elemental silicon (Si), complex of a Zn substitutional and a N substitutional, charge -1, C3v symmetry, atom: the defect's N, with 3 Si as neighbours | DFT-r2SCAN | single-atom spring constant k_max along the stiffest direction with all other atoms clamped: 17.1 eV/Å² | second-largest eigenvalue of the single-atom Hessian (all other atoms frozen): 16.8 eV/Å² | self-force constant along the softest principal axis with the rest of the lattice frozen: 5.46 eV/Å²
4H-carborundum, Si on the C site, 4H polytype, charge +1, nearly C3v symmetry, atom: the defect's Si, with 4 Si as neighbours | DFT-r2SCAN (remark: may depend on the cell's size and k-points) | single-atom spring constant k_max along the stiffest direction with all other atoms clamped: 27.8 eV/Å² | second-largest eigenvalue of the single-atom Hessian (all other atoms frozen): 23.8 eV/Å² | self-force constant along the softest principal axis with the rest of the lattice frozen: 16.9 eV/Å²